First-principles data

Compound & Symmetry & Case & Method & Result \\
\hline
Ni6CoSb & P4/mmm, #123 & - & DFT (r2SCAN) & density of electronic states g(E) within roughly 0.2 eV on either side of the Fermi level 0.922 states/eV per atom; spin polarization near E_F -65.25 %; maximum local spin moment 2.082 μ_B \\
Nb11Ta & Immm, #71 & biaxial ε_∥ = +0.5%, (010) plane & DFT (r2SCAN) & volume per atom 18.0 Å3/atom \\